Calculated properties

orthorhombic HfTiMo₂Si₄ (space group Pmm2), P = 3 GPa by r2SCAN+rVV10 => density of states within about 0.2 eV of the Fermi level 0.409 states/eV per atom
cubic Rh₂TiGe (space group Fm3̄m) by PBEsol+SOC => density of states within about 0.2 eV of the Fermi level 1.302 states/eV per atom, mean Fermi velocity 1.702 10⁵ m/s